At the DD-RSH-CAM level, the Se_O defect in polar orthorhombic HfO2 (space group Pca2_1, #29) (substitutional site 4a, first coordination shell 3 × Hf and 1 × O, average site-to-neighbour distance 2.21 Å) (remark: this charge state isn't settled) shows a nearest-neighbor Se-O distance (charge state +4) of 1.75 Å, a Δr(Se) from the lattice site, q = +4 of 1.31 Å, a nearest-neighbor Se-O distance (charge state +2) of 1.84 Å, a Δr(Se) from the lattice site, q = +2 of 0.17 Å, a nearest-neighbor Se-Hf distance (charge state 0) of 2.42 Å and a Δr(Se) from the lattice site, q = 0 of 0.46 Å.